With r2SCAN meta-GGA, we obtain for Nb₃Te₄ in P6₃/m a density of states within about 0.4 eV of the Fermi level of 0.373 states/eV per atom.

In the lab, FeNi3 (Pm-3m) shows an ordered moment of 2.99 μB (Cu3Au type, for Fe, ordered state). With r2SCAN meta-GGA, we obtain for L12 FeNi3 in Pm-3m a density of states within about 0.4 eV of the Fermi level of 0.622 states/eV per atom, a spin polarisation near the Fermi level of -59.22 % and a largest spin moment on one atom of 3.140 μB.

Calculations on Si₃C in R-3m with DFT (PBEsol) yield a density of states within about 0.4 eV of the Fermi level of 0.225 states/eV per atom.

Calculations on a substitutional P impurity at the C site (next to 6 W) in W₃TiC₂N₂ in P3m1 (sublattice concentration 1/8) with r2SCAN meta-GGA yield a density of states within about 0.4 eV of the Fermi level of 0.339 states/eV per atom.

Calculations on a substitutional Cu impurity at the Ge site in NiCo₃GeSi₃ in R3 (sublattice concentration 1/4) with optB86b-vdW yield a density of states within about 0.4 eV of the Fermi level of 0.339 states/eV per atom.

Calculations on Sm-type lithium with DFT (PBEsol) yield a density of states within about 0.4 eV of the Fermi level of 0.471 states/eV per atom.

With r2SCAN meta-GGA, we obtain for a substitutional Sc impurity at the Y site in cubic Laves phase Ir₂Y (sublattice concentration 1/8) a density of states within about 0.4 eV of the Fermi level of 0.730 states/eV per atom.

With r2SCAN meta-GGA, we obtain for TaW₃S₇Se in P3m1 a density of states within about 0.4 eV of the Fermi level of 0.173 states/eV per atom.